Computed values

| formula | symmetry | functional | E_ads(C) from RPBE [eV] | E_ads(O) from RPBE [eV] | RPBE adsorption energy of C relative to that of O [eV] |
|---|---|---|---|---|---|
| AgCu4Zr(311) surface | F-43m | RPBE | 2.26 | -1.63 | 3.89 |